Calculated properties

Hg2ZnTe3 in I4/mmm, tetragonal
functional: HSE06
cell volume per atom: 27 A^3/atom

ordered Au2Te0.5Se2.5 in I4/m, tetragonal
functional: r²SCAN
cell volume per atom: 21 A^3/atom

HfIrAu in Cmcm, orthorhombic
functional: rev-vdW-DF2
electronic DOS in a window of about ±0.2 eV centered on the Fermi energy: 0.453 states/eV per atom

Mg2Cd4Se4TeS in Cm, on the lattice of Mg2Zn4Se4TeS
functional: HSE06
remark: doubtful: a control may not isolate what it is meant to, or may not be quite as described
calculated bandgap energy: 2.1 eV

BaLuCuS2Te in Cmcm, orthorhombic
functional: r²SCAN
cell volume per atom: 27 A^3/atom

HfSTe in P2_1/m, monoclinic
functional: rMS-RPBEl
electronic DOS in a window of about ±0.2 eV centered on the Fermi energy: 0.085 states/eV per atom

Ti3CrCN in Amm2, orthorhombic, ↑↑↓ spin order
functional: GGA-PBEsol
electronic DOS in a window of about ±0.4 eV centered on the Fermi energy: 0.594 states/eV per atom
spin polarization ratio near the Fermi energy: -0.59 %
largest single-site spin moment (m_max): 0.401 Bohr magnetons
energy relative to the ferromagnetically initialized state: -1.521 meV per Cr atom

Cs2UO2Br4 in C2/m, monoclinic
functional: r²SCAN
θ_D from the mean sound velocity: 106.0 K

V2Sn in Cmcm
functional: r2SCAN+D3(BJ)-ATM
calculated bandgap energy: 0.0 eV

TiMnTe4 in C2/m, at 8 GPa
functional: r²SCAN
electronic DOS in a window of about ±0.2 eV centered on the Fermi energy: 0.381 states/eV per atom
spin polarization ratio near the Fermi energy: 47.47 %
largest single-site spin moment (m_max): 3.513 Bohr magnetons

CrPt6Cu in Fm-3m, cubic, P = 2 GPa
functional: GGA-PBEsol
remark: doubtful
net magnetic moment μ: 0.3 μB per atom

Sc5Al3 in P4/mmm, tetragonal
functional: MACE-MPA-0 (machine-learned potential)
cell volume per atom: 21 A^3/atom

Rb4PtAs2 in R-3m, rhombohedral, P = 1.5 GPa
functional: vdW-DF3-opt2
electronic DOS in a window of about ±0.2 eV centered on the Fermi energy: 0.887 states/eV per atom

MnOs3Al2 in Cmmm, orthorhombic, P = 8 GPa
functional: GGA-PBEsol
net magnetic moment μ: 0.4 μB per atom

Sc3InO in Pm-3m, +0.5% uniaxial strain along [111]
functional: r²SCAN
electronic DOS in a window of about ±0.2 eV centered on the Fermi energy: 0.664 states/eV per atom
total energy per atom referenced to zero strain: 0.213 meV/atom
uniaxial stress σ (positive in tension): 0.867 GPa

CsCl-type CoSi in Pm-3m, -3% biaxial strain in the (001) plane
functional: PBEsol+DMFT
calculated bandgap energy: 0.0 eV